Relaxed structures from a DFT study of these cases:
- the reaction Ga(Me2amd)2* + F* + H(Me2amd)(g) → Ga(Me2amd)3* + HF(g) (Me2amd = N,N'-dimethylacetamidinate) at a top Ga atom (originally bonded to 5 F) on amorphous GaF3
- the reaction Ga(Me2amd)3* → Ga vacancy + Ga(Me2amd)3(g) (Me2amd = N,N'-dimethylacetamidinate) at a top Ga atom (originally bonded to 5 F) on amorphous GaF3
- the reaction Ga* + 3 F* → Ga vacancy + GaF3(g) at a top Ga atom (originally bonded to 5 F) on amorphous GaF3
- the reaction Ga* + 3 F* + 3 H(Me2amd)(g) → Ga vacancy + Ga(Me2amd)3(g) + 3 HF(g) (Me2amd = N,N'-dimethylacetamidinate) at a top Ga atom (originally bonded to 5 F) on amorphous GaF3
- the vacancy left by removing a top Ga atom (originally bonded to 5 F) and 3 F on amorphous GaF3
- a top Ga atom (originally bonded to 5 F) carrying 2 Me2amd (the surface has 2 F fewer; Me2amd = N,N'-dimethylacetamidinate) on amorphous GaF3
- a top Ga atom (originally bonded to 5 F) carrying 3 Me2amd (the surface has 3 F fewer; Me2amd = N,N'-dimethylacetamidinate) on amorphous GaF3

They can include metastable forms and reference structures, such as a clean host or a free molecule. Learned potentials proposed many of the starting structures, and made any amorphous part.

A slab (C12F69Ga24H27N6), relaxed in r2SCAN+rVV10 with the first 37 atoms held:
138
Lattice="11.8 0 0 0 11.8 0 0 0 30" pbc="T T F"
F 5.499 10.3 6
F 2.721 4.565 6.251
F 8.123 4.655 6.911
F 0.906 1.278 6.956
F 5.497 5.391 7.026
F 10.036 0.454 7.3
F 3.39 7.111 7.346
F 7.75 7.463 7.412
Ga 3.699 5.171 7.524
F 10.577 3.028 7.555
Ga 5.578 10.918 7.602
F 7.37 11.511 7.599
F 5.22 0.968 7.843
Ga 7.06 5.948 7.872
F 0.721 6.88 7.936
F 3.733 10.646 8.024
Ga 11.488 1.407 8.189
F 8.195 2.291 8.338
F 4.308 3.477 8.263
Ga 9.163 3.945 8.331
F 10.085 5.64 8.307
F 1.759 9.291 8.547
Ga 8.721 0.465 8.625
Ga 2.305 7.481 8.839
F 2.752 1.047 8.898
F 10.232 8.165 8.928
F 5.935 9.578 8.884
F 2.911 5.622 9.138
F 5.808 6.727 9.138
F 9.158 10.447 9.086
Ga 2.246 11.035 9.052
F 0.512 11.544 9.05
Ga 4.396 1.905 9.258
F 7.716 4.903 9.253
Ga 11.276 6.661 9.362
F 0.51 2.511 9.515
F 10.194 1.097 9.606
F 3.774 8.16 9.834
F 9.927 3.622 10.007
F 0.253 5.058 9.952
F 4.71 0.155 10.144
F 7.631 0.45 10.181
F 1.005 7.487 10.219
Ga 5.666 8.257 10.208
F 5.892 2.3 10.3
F 7.645 8.183 10.281
Ga 9.277 9.094 10.29
F 3.389 2.821 10.613
F 10.103 6.593 10.836
F 2.688 10.698 10.796
Ga 11.559 3.501 10.925
F 5.501 4.832 11.239
F 7.964 3.165 11.297
F 10.804 9.385 11.263
F 5.349 9.702 11.345
Ga 7.073 1.468 11.664
F 8.566 10.111 11.725
F 1.41 3.837 11.795
F 2.862 6.171 11.833
F 5.5 7.247 11.773
Ga 4.277 11.193 11.823
F 11.533 1.91 11.942
Ga 6.964 4.348 12.275
F 10.681 4.441 12.3
F 5.895 0.182 12.386
F 3.542 1.083 12.381
Ga 2.749 2.747 12.389
F 8.292 5.569 12.369
Ga 4.504 5.822 12.597
F 2.044 8.625 12.574
Ga 10.166 6.221 12.738
F 0.159 6.779 12.693
F 9.426 7.947 12.773
F 8.298 1.077 12.862
F 6.236 2.769 12.931
F 10.464 11.607 12.919
F 1.229 11.441 12.983
F 3.85 4.009 13.097
Ga 9.921 9.838 13.096
F 3.664 10.401 13.311
Ga 1.904 6.915 13.448
H 7.019 10.251 13.422
F 6.046 5.329 13.606
Ga 11.769 0.971 13.654
F 1.66 2.07 13.719
H 7.125 8.509 13.711
F 11.598 9.386 13.789
F 3.875 6.913 13.929
Ga 1.699 9.861 13.973
H 0.095 3.993 14.19
F 1.789 5.338 14.233
C 7.278 9.497 14.157
F 9.956 5.993 14.48
N 8.67 9.714 14.575
N 10.837 2.237 14.759
H 7.707 2.841 14.829
H 9.01 4.062 14.83
F 1.633 8.074 14.877
H 7.225 0.656 15.032
H 6.597 9.607 15.002
C 11.518 3.496 15.073
C 9.609 2.034 15.241
F 0.078 11.61 15.164
C 8.628 3.168 15.315
H 8.142 7.18 15.453
F 2.309 10.481 15.497
H 10.862 4.183 15.598
N 9.229 0.832 15.655
H 0.576 3.281 15.714
C 9.091 9.081 15.677
C 7.819 0.592 15.946
C 8.306 7.932 16.226
H 8.367 3.413 16.348
N 10.185 9.531 16.275
H 7.71 11.389 16.35
H 7.325 8.292 16.548
Ga 10.465 11.423 16.484
H 7.428 1.294 16.687
H 10.987 7.661 16.828
H 1.755 0.297 17.066
H 8.8 7.472 17.075
C 10.942 8.686 17.195
H 0.165 9.062 17.236
N 11.669 0.149 17.886
C 1.257 0.524 18.006
H 1.379 1.593 18.221
H 10.525 8.701 18.208
N 9.597 11.538 18.483
H 7.613 11.04 18.8
H 1.764 11.757 18.794
C 10.793 0.094 18.894
C 8.486 11.343 19.379
H 8.21 0.457 19.92
H 8.671 10.558 20.124
C 11.187 0.393 20.303
H 11.788 1.302 20.343
H 0.008 11.383 20.693
H 10.32 0.505 20.949

A slab (C12F69Ga24H27N6), relaxed in r2SCAN+rVV10 with the first 37 atoms held:
138
Lattice="11.8 0 0 0 11.8 0 0 0 30" pbc="T T F"
F 5.499 10.3 6
F 2.721 4.565 6.251
F 8.123 4.655 6.911
F 0.906 1.278 6.956
F 5.497 5.391 7.026
F 10.036 0.454 7.3
F 3.39 7.111 7.346
F 7.75 7.463 7.412
Ga 3.699 5.171 7.524
F 10.577 3.028 7.555
Ga 5.578 10.918 7.602
F 7.37 11.511 7.599
F 5.22 0.968 7.843
Ga 7.06 5.948 7.872
F 0.721 6.88 7.936
F 3.733 10.646 8.024
Ga 11.488 1.407 8.189
F 8.195 2.291 8.338
F 4.308 3.477 8.263
Ga 9.163 3.945 8.331
F 10.085 5.64 8.307
F 1.759 9.291 8.547
Ga 8.721 0.465 8.625
Ga 2.305 7.481 8.839
F 2.752 1.047 8.898
F 10.232 8.165 8.928
F 5.935 9.578 8.884
F 2.911 5.622 9.138
F 5.808 6.727 9.138
F 9.158 10.447 9.086
Ga 2.246 11.035 9.052
F 0.512 11.544 9.05
Ga 4.396 1.905 9.258
F 7.716 4.903 9.253
Ga 11.276 6.661 9.362
F 0.51 2.511 9.515
F 10.194 1.097 9.606
F 3.77 8.15 9.834
F 0.27 5.052 9.946
F 9.907 3.615 10.022
F 4.749 0.103 10.079
F 7.652 0.491 10.202
F 1.005 7.479 10.215
Ga 5.657 8.238 10.205
F 5.867 2.277 10.312
F 7.63 8.19 10.28
Ga 9.248 9.087 10.271
F 3.394 2.94 10.553
F 10.136 6.613 10.837
F 2.755 10.629 10.764
Ga 11.544 3.522 10.914
F 10.776 9.52 11.184
F 5.273 9.637 11.409
F 7.959 3.164 11.495
F 5.72 4.753 11.583
Ga 7.069 1.506 11.733
F 8.524 10.111 11.748
F 1.393 3.782 11.849
F 5.507 7.235 11.765
Ga 4.321 11.196 11.764
F 2.92 6.056 11.939
F 11.431 1.954 12.002
F 3.583 1.096 12.172
Ga 2.863 2.793 12.322
F 10.711 4.469 12.3
F 2.098 8.574 12.297
F 5.892 0.088 12.401
F 8.3 5.683 12.391
F 1.099 11.492 12.427
Ga 4.642 5.797 12.689
Ga 10.126 6.217 12.741
F 0.209 6.773 12.696
F 9.439 7.991 12.706
F 8.254 0.888 12.886
Ga 7.187 4.224 12.87
F 6.086 2.619 12.968
Ga 9.905 9.849 13.026
F 10.489 11.617 13.185
F 3.78 4.026 13.257
F 3.431 10.58 13.324
Ga 1.972 7.003 13.4
Ga 1.603 9.975 13.449
Ga 0.123 0.956 13.544
F 11.642 9.313 13.495
F 1.825 1.928 13.62
F 6.012 5.396 13.9
F 3.892 7.011 13.9
H 7.105 8.898 13.901
H 7.275 10.665 13.905
H 0.405 3.619 14.06
F 8.177 3.778 14.273
F 10.093 6.113 14.507
C 7.483 9.757 14.467
F 1.674 5.778 14.628
F 1.922 8.611 14.692
N 8.933 9.682 14.687
H 10.691 4.016 14.842
F 0.896 11.247 14.794
C 11.597 3.423 14.929
N 11.287 1.984 15.023
H 7.915 7.309 15.402
H 6.947 9.807 15.417
C 9.399 8.839 15.608
H 0.375 3.75 15.796
C 10.409 1.619 15.945
H 8.972 3.186 15.976
N 10.654 8.983 16.049
H 11.203 6.954 16.166
C 8.491 7.798 16.186
H 2.884 11.355 16.189
N 10.186 0.334 16.256
H 8.092 0.47 16.5
Ga 11.414 10.691 16.472
C 9.661 2.695 16.671
H 9.039 7.041 16.734
C 11.317 7.872 16.742
H 0.582 8.094 16.798
H 3.12 9.734 16.842
H 7.783 8.284 16.866
C 8.958 0.032 16.998
H 10.361 3.456 17.014
H 8.816 10.754 17.017
C 2.727 10.732 17.068
N 1.318 10.698 17.385
H 9.115 2.316 17.526
H 10.937 7.732 17.76
H 3.309 11.163 17.886
H 9 0.373 18.036
C 0.816 10.471 18.601
N 11.301 10.456 18.582
H 9.451 10.051 19.411
H 2.366 9.422 19.617
C 10.492 10.127 19.727
C 1.679 10.251 19.798
H 2.287 11.137 19.99
H 10.764 9.165 20.177
H 10.538 10.892 20.512
H 1.088 10.036 20.685

A slab (C12F69Ga24H27N6), relaxed in r2SCAN+rVV10 with the first 37 atoms held:
138
Lattice="11.8 0 0 0 11.8 0 0 0 30" pbc="T T F"
F 5.499 10.3 6
F 2.721 4.565 6.251
F 8.123 4.655 6.911
F 0.906 1.278 6.956
F 5.497 5.391 7.026
F 10.036 0.454 7.3
F 3.39 7.111 7.346
F 7.75 7.463 7.412
Ga 3.699 5.171 7.524
F 10.577 3.028 7.555
Ga 5.578 10.918 7.602
F 7.37 11.511 7.599
F 5.22 0.968 7.843
Ga 7.06 5.948 7.872
F 0.721 6.88 7.936
F 3.733 10.646 8.024
Ga 11.488 1.407 8.189
F 8.195 2.291 8.338
F 4.308 3.477 8.263
Ga 9.163 3.945 8.331
F 10.085 5.64 8.307
F 1.759 9.291 8.547
Ga 8.721 0.465 8.625
Ga 2.305 7.481 8.839
F 2.752 1.047 8.898
F 10.232 8.165 8.928
F 5.935 9.578 8.884
F 2.911 5.622 9.138
F 5.808 6.727 9.138
F 9.158 10.447 9.086
Ga 2.246 11.035 9.052
F 0.512 11.544 9.05
Ga 4.396 1.905 9.258
F 7.716 4.903 9.253
Ga 11.276 6.661 9.362
F 0.51 2.511 9.515
F 10.194 1.097 9.606
F 3.779 8.166 9.838
F 0.276 5.061 9.909
F 9.884 3.653 10.022
F 6.006 2.428 10.085
F 4.821 0.256 10.232
F 1.052 7.47 10.227
Ga 5.668 8.216 10.239
F 7.693 0.479 10.253
F 7.636 8.243 10.346
Ga 9.306 9.084 10.298
F 3.543 2.758 10.674
F 10.121 6.621 10.842
F 2.816 10.696 10.799
Ga 11.543 3.549 10.908
F 10.919 9.19 11.174
F 5.361 9.67 11.381
Ga 6.87 1.591 11.503
F 5.987 4.627 11.567
F 1.566 1.117 11.655
F 8.187 2.845 11.671
F 3.072 5.854 11.692
F 1.422 3.774 11.756
F 5.453 7.137 11.762
F 8.783 10.171 11.755
Ga 4.404 11.207 11.872
F 11.081 2.108 12.003
F 6.188 0.063 12.326
Ga 2.697 2.534 12.348
F 10.767 4.522 12.306
F 11.158 11.346 12.319
F 8.368 5.62 12.421
F 0.261 6.731 12.539
F 3.878 1.047 12.638
Ga 4.747 5.534 12.623
F 2.318 8.258 12.737
Ga 10.176 6.223 12.802
F 9.552 8.006 12.852
F 6.202 2.522 12.966
Ga 7.374 4.141 12.97
Ga 10.267 9.822 13.009
Ga 0.292 0.966 13.11
F 3.816 3.833 13.077
Ga 1.993 6.437 13.12
F 3.725 10.311 13.326
F 0.16 9.211 13.677
F 1.588 2.216 13.828
H 7.469 10.525 13.825
F 1.511 11.433 13.84
F 6.079 5.2 13.907
F 3.801 6.503 13.898
Ga 1.965 9.671 13.907
H 7.687 8.812 14.195
F 8.359 3.622 14.312
F 1.519 5.296 14.345
F 10.937 0.969 14.475
F 10.229 6.107 14.548
C 7.911 9.828 14.533
N 9.352 10.117 14.633
H 7.977 1.043 14.86
F 2.369 8.99 15.45
H 7.437 9.993 15.5
H 3.076 0.745 15.835
C 9.966 9.698 15.784
C 7.762 1.118 15.925
H 2.126 3.83 15.95
H 8.661 7.979 15.939
H 6.892 0.485 16.142
H 7.487 2.161 16.116
H 11.537 4.576 16.093
H 9.94 3.863 16.198
N 11.004 10.348 16.244
Ga 10.945 0.613 16.538
C 9.442 8.484 16.495
H 10.256 7.769 16.626
H 2.399 11.088 16.558
C 2.473 0.369 16.672
N 8.933 0.712 16.658
N 1.151 0.942 16.7
N 11.467 2.55 16.682
C 10.921 3.884 16.672
C 0.947 2.264 16.765
C 2.022 3.289 16.893
H 0.451 8.829 17.027
H 2.981 2.846 17.153
C 11.736 9.735 17.353
H 9.076 8.747 17.492
H 3.036 0.554 17.597
H 1.749 4.026 17.65
H 10.803 4.287 17.688
H 0.685 10.441 17.705
C 8.958 0.583 17.977
H 11.085 9.491 18.196
N 10.184 0.351 18.423
H 6.954 0.038 18.476
C 7.738 0.711 18.83
H 7.34 1.726 18.752
C 10.527 0.187 19.809
H 11.605 0.043 19.884
H 7.946 0.495 19.875
H 10.048 11.112 20.268
H 10.275 1.065 20.417

A slab (C12F69Ga24H27N6), relaxed in r2SCAN+rVV10 with the first 37 atoms held:
138
Lattice="11.8 0 0 0 11.8 0 0 0 30" pbc="T T F"
F 5.499 10.3 6
F 2.721 4.565 6.251
F 8.123 4.655 6.911
F 0.906 1.278 6.956
F 5.497 5.391 7.026
F 10.036 0.454 7.3
F 3.39 7.111 7.346
F 7.75 7.463 7.412
Ga 3.699 5.171 7.524
F 10.577 3.028 7.555
Ga 5.578 10.918 7.602
F 7.37 11.511 7.599
F 5.22 0.968 7.843
Ga 7.06 5.948 7.872
F 0.721 6.88 7.936
F 3.733 10.646 8.024
Ga 11.488 1.407 8.189
F 8.195 2.291 8.338
F 4.308 3.477 8.263
Ga 9.163 3.945 8.331
F 10.085 5.64 8.307
F 1.759 9.291 8.547
Ga 8.721 0.465 8.625
Ga 2.305 7.481 8.839
F 2.752 1.047 8.898
F 10.232 8.165 8.928
F 5.935 9.578 8.884
F 2.911 5.622 9.138
F 5.808 6.727 9.138
F 9.158 10.447 9.086
Ga 2.246 11.035 9.052
F 0.512 11.544 9.05
Ga 4.396 1.905 9.258
F 7.716 4.903 9.253
Ga 11.276 6.661 9.362
F 0.51 2.511 9.515
F 10.194 1.097 9.606
F 3.769 8.149 9.835
F 9.907 3.618 10.024
F 0.262 5.054 9.952
F 4.76 0.09 10.065
F 7.656 0.489 10.205
F 1.006 7.478 10.216
Ga 5.658 8.239 10.203
F 5.864 2.275 10.306
F 7.634 8.187 10.277
Ga 9.251 9.084 10.268
F 3.389 2.974 10.523
F 2.756 10.626 10.76
Ga 11.543 3.518 10.918
F 10.151 6.649 10.863
F 10.764 9.496 11.213
F 5.272 9.633 11.411
F 7.947 3.164 11.478
F 5.706 4.761 11.574
Ga 7.064 1.507 11.731
F 5.516 7.237 11.761
F 8.52 10.087 11.756
Ga 4.32 11.195 11.754
F 1.387 3.785 11.855
F 11.422 1.95 12
F 2.911 6.071 11.952
F 3.613 1.118 12.11
Ga 2.875 2.806 12.287
F 10.716 4.458 12.31
F 2.076 8.591 12.312
F 5.893 0.083 12.392
F 8.308 5.683 12.393
F 1.073 11.478 12.408
Ga 4.634 5.813 12.688
F 0.214 6.768 12.731
Ga 7.17 4.229 12.848
Ga 10.132 6.202 12.769
F 9.459 7.972 12.816
F 8.246 0.891 12.891
F 6.06 2.617 12.942
Ga 9.892 9.856 13.049
F 10.491 11.632 13.222
F 3.769 4.033 13.253
F 3.421 10.607 13.316
Ga 1.976 7.026 13.424
Ga 0.14 0.969 13.545
F 11.623 9.325 13.536
Ga 1.59 9.996 13.466
F 1.858 1.883 13.554
H 7.214 10.705 13.822
F 6 5.403 13.892
F 3.904 7.046 13.892
H 7.037 8.94 13.855
F 8.13 3.752 14.249
H 11.593 4.056 14.378
C 7.399 9.811 14.412
F 10.145 5.975 14.53
F 1.712 5.817 14.674
F 1.929 8.634 14.71
N 8.842 9.739 14.674
F 0.91 11.274 14.79
H 1.266 3.33 15.025
N 11.41 2.035 15.053
C 0.192 3.391 15.139
H 6.839 9.893 15.345
C 9.304 8.955 15.642
C 10.363 1.764 15.823
H 9.747 3.824 15.948
H 8.845 6.921 15.852
H 7.427 7.953 15.979
H 7.931 0.54 16.057
N 10.039 0.5 16.114
H 11.796 3.83 16.113
N 10.56 9.137 16.074
H 11.126 7.116 16.232
H 8.496 2.666 16.277
C 8.474 7.872 16.25
C 9.553 2.871 16.424
H 2.738 0.018 16.465
Ga 11.242 10.871 16.48
C 8.737 0.259 16.739
H 2.858 10.072 16.69
C 11.223 8.046 16.794
H 0.485 8.277 16.867
H 8.635 10.997 16.954
C 2.522 11.003 17.157
H 8.581 7.848 17.336
N 1.109 10.963 17.448
H 9.749 2.927 17.501
H 8.627 0.801 17.682
H 10.823 7.911 17.806
H 3.108 11.166 18.064
N 11.046 10.756 18.578
C 0.56 10.807 18.656
H 9.154 10.478 19.356
C 10.184 10.53 19.708
H 2.01 9.822 19.866
C 1.362 10.699 19.91
H 2.006 11.572 20.025
H 10.399 9.585 20.223
H 10.232 11.337 20.448
H 0.722 10.619 20.784

A slab (C12F69Ga24H27N6), relaxed in r2SCAN+rVV10 with the first 37 atoms held:
138
Lattice="11.8 0 0 0 11.8 0 0 0 30" pbc="T T F"
F 5.499 10.3 6
F 2.721 4.565 6.251
F 8.123 4.655 6.911
F 0.906 1.278 6.956
F 5.497 5.391 7.026
F 10.036 0.454 7.3
F 3.39 7.111 7.346
F 7.75 7.463 7.412
Ga 3.699 5.171 7.524
F 10.577 3.028 7.555
Ga 5.578 10.918 7.602
F 7.37 11.511 7.599
F 5.22 0.968 7.843
Ga 7.06 5.948 7.872
F 0.721 6.88 7.936
F 3.733 10.646 8.024
Ga 11.488 1.407 8.189
F 8.195 2.291 8.338
F 4.308 3.477 8.263
Ga 9.163 3.945 8.331
F 10.085 5.64 8.307
F 1.759 9.291 8.547
Ga 8.721 0.465 8.625
Ga 2.305 7.481 8.839
F 2.752 1.047 8.898
F 10.232 8.165 8.928
F 5.935 9.578 8.884
F 2.911 5.622 9.138
F 5.808 6.727 9.138
F 9.158 10.447 9.086
Ga 2.246 11.035 9.052
F 0.512 11.544 9.05
Ga 4.396 1.905 9.258
F 7.716 4.903 9.253
Ga 11.276 6.661 9.362
F 0.51 2.511 9.515
F 10.194 1.097 9.606
F 3.761 8.174 9.834
F 0.254 5.061 9.908
F 6.025 2.503 10.027
F 9.871 3.637 10.03
F 7.71 0.524 10.244
F 1.024 7.476 10.223
Ga 5.626 8.212 10.247
Ga 9.226 9.034 10.228
F 4.887 0.328 10.285
F 7.616 8.151 10.325
F 3.556 2.81 10.643
F 2.907 10.701 10.767
Ga 11.54 3.547 10.909
F 10.108 6.661 10.894
F 10.84 9.114 11.14
F 5.494 9.725 11.303
F 1.607 1.092 11.547
Ga 6.834 1.65 11.459
F 5.838 4.761 11.608
F 1.409 3.742 11.748
F 8.698 10.107 11.704
F 8.139 2.902 11.753
F 5.338 7.216 11.813
Ga 4.468 11.203 11.91
F 11.127 2.068 11.991
F 2.876 6.098 11.974
F 11.121 11.343 12.064
Ga 2.712 2.54 12.297
F 10.755 4.539 12.291
F 6.301 0.135 12.353
F 8.333 5.611 12.493
F 3.892 1.095 12.612
Ga 4.546 5.653 12.704
F 0.2 6.82 12.712
Ga 10.167 6.253 12.845
Ga 10.256 9.843 12.832
F 6.039 2.599 12.857
Ga 0.366 0.779 12.963
Ga 7.183 4.222 12.97
F 9.491 8.079 13.045
F 3.745 3.877 13.082
F 2.285 8.523 13.172
F 4.223 10.433 13.455
Ga 1.86 6.693 13.619
F 1.496 11.179 13.589
F 1.62 2.052 13.763
F 11.684 9.196 13.759
F 5.95 5.31 13.935
H 9.96 2.685 13.96
H 7.968 9.508 13.979
F 3.75 6.544 14.162
F 1.503 5.101 14.316
N 9.474 10.944 14.286
H 11.632 3.004 14.443
F 7.962 3.543 14.409
N 11.031 0.958 14.644
F 10.124 5.926 14.569
Ga 1.549 9.535 14.641
H 7.366 11.053 14.562
C 10.73 2.454 14.687
C 8.176 10.332 14.654
C 9.83 0.242 14.887
F 1.351 7.714 15.226
H 3.884 2.007 15.32
H 4.687 8.866 15.254
H 5.172 0.402 15.378
H 8.261 1.575 15.445
H 10.396 2.773 15.664
H 8.216 9.931 15.669
N 2.994 10.031 15.818
C 8.922 0.839 15.921
H 2.359 2.614 15.912
F 0.32 10.44 15.864
N 2.53 0.524 16.026
C 3.378 11.286 16.016
C 3.123 1.869 16.089
H 3.403 8.009 16.098
C 3.951 8.944 16.058
Ga 0.606 0.507 16.229
C 4.835 11.598 16.224
H 0.778 4.094 16.289
H 5.441 10.703 16.254
H 8.318 0.079 16.406
H 9.499 1.368 16.674
H 4.454 9.072 17.017
H 4.997 0.384 17.129
H 3.571 2.066 17.068
N 0.349 2.294 17.267
C 0.496 3.737 17.279
H 11.36 4.239 17.543
N 11.593 0.306 17.996
H 1.273 4.059 17.982
C 11.643 1.611 18.273
H 11.127 10.131 18.332
C 11.051 11.085 18.853
H 9.994 11.256 19.09
H 10.149 2.625 19.389
C 11.152 2.219 19.543
H 11.791 3.047 19.846
H 11.599 10.993 19.797
H 11.102 1.483 20.342

A slab (C12F69Ga24H27N6), relaxed in r2SCAN+rVV10 with the first 37 atoms held:
138
Lattice="11.8 0 0 0 11.8 0 0 0 30" pbc="T T F"
F 5.499 10.3 6
F 2.721 4.565 6.251
F 8.123 4.655 6.911
F 0.906 1.278 6.956
F 5.497 5.391 7.026
F 10.036 0.454 7.3
F 3.39 7.111 7.346
F 7.75 7.463 7.412
Ga 3.699 5.171 7.524
F 10.577 3.028 7.555
Ga 5.578 10.918 7.602
F 7.37 11.511 7.599
F 5.22 0.968 7.843
Ga 7.06 5.948 7.872
F 0.721 6.88 7.936
F 3.733 10.646 8.024
Ga 11.488 1.407 8.189
F 8.195 2.291 8.338
F 4.308 3.477 8.263
Ga 9.163 3.945 8.331
F 10.085 5.64 8.307
F 1.759 9.291 8.547
Ga 8.721 0.465 8.625
Ga 2.305 7.481 8.839
F 2.752 1.047 8.898
F 10.232 8.165 8.928
F 5.935 9.578 8.884
F 2.911 5.622 9.138
F 5.808 6.727 9.138
F 9.158 10.447 9.086
Ga 2.246 11.035 9.052
F 0.512 11.544 9.05
Ga 4.396 1.905 9.258
F 7.716 4.903 9.253
Ga 11.276 6.661 9.362
F 0.51 2.511 9.515
F 10.194 1.097 9.606
F 3.772 8.167 9.835
F 0.259 5.06 9.902
F 6.025 2.463 10.045
F 9.884 3.641 10.029
F 1.031 7.476 10.222
Ga 5.646 8.215 10.237
F 4.837 0.293 10.258
F 7.709 0.495 10.255
F 7.631 8.184 10.313
Ga 9.261 9.056 10.262
F 3.578 2.818 10.647
F 2.858 10.687 10.777
Ga 11.549 3.547 10.911
F 10.13 6.657 10.883
F 10.847 9.168 11.197
F 5.432 9.699 11.333
F 1.597 1.155 11.471
Ga 6.846 1.621 11.474
F 5.962 4.693 11.59
F 8.167 2.87 11.7
F 1.432 3.77 11.712
F 3.014 5.967 11.836
F 5.438 7.175 11.783
F 8.684 10.084 11.76
Ga 4.411 11.189 11.895
F 11.12 2.113 12.067
F 10.94 11.405 12.237
F 6.211 0.1 12.319
Ga 2.722 2.573 12.296
F 10.784 4.529 12.306
F 8.396 5.61 12.502
F 3.864 1.07 12.606
F 0.253 6.796 12.642
Ga 4.68 5.594 12.652
F 2.367 8.419 12.689
Ga 10.219 6.224 12.842
Ga 0.396 0.82 12.902
F 6.139 2.548 12.923
Ga 7.308 4.168 12.972
F 9.537 7.998 13.018
Ga 10.194 9.816 12.961
F 3.843 3.838 13.066
F 1.607 11.214 13.33
Ga 1.967 6.578 13.392
F 3.999 10.336 13.41
F 1.622 2.074 13.731
F 0.041 9.324 13.703
F 6.041 5.244 13.924
H 7.658 11.245 13.884
F 3.854 6.587 14.008
H 7.387 9.509 13.988
Ga 1.886 9.505 14.101
F 1.636 5.037 14.176
F 8.182 3.568 14.37
F 11.316 0.658 14.523
C 7.856 10.364 14.485
F 10.257 6.014 14.598
N 9.313 10.234 14.639
F 1.611 7.734 14.876
H 4.213 0.987 15.507
H 9.248 1.898 15.467
H 4.571 9.259 15.53
H 7.39 10.516 15.46
C 9.754 9.512 15.692
N 2.606 10.102 15.767
H 9.431 7.449 15.889
H 7.941 8.374 15.876
H 2.564 2.269 15.958
C 2.716 11.414 16.081
N 1.643 0.358 16.194
H 3.336 8.196 16.202
C 8.96 8.376 16.247
C 3.706 9.217 16.199
N 10.943 9.788 16.204
H 4.865 11.316 16.21
C 4.063 0.239 16.292
H 0.843 2.293 16.254
Ga 11.58 11.602 16.318
C 1.769 1.784 16.517
C 9.402 2.057 16.529
H 9.796 3.073 16.638
H 11.548 7.832 16.713
N 10.308 1.051 17.034
H 8.425 2.01 17.02
C 11.551 8.837 17.136
H 4.128 0.76 17.249
H 4.018 9.47 17.213
H 8.963 8.361 17.337
H 0.788 9.128 17.295
H 1.946 1.909 17.59
H 11.036 8.835 18.101
C 10.614 0.853 18.315
N 11.542 11.725 18.454
H 10.069 2.694 19.228
H 8.888 1.415 19.425
C 9.96 1.623 19.413
H 0.993 10.512 19.563
C 0.263 11.304 19.728
H 0.776 0.311 20.266
H 10.378 1.381 20.387
H 11.29 10.898 20.393
